{"formula": "monoclinic MgCrF4", "sg": "#15", "xc": "DFT-HSE06", "computed band gap [eV]": 4.54}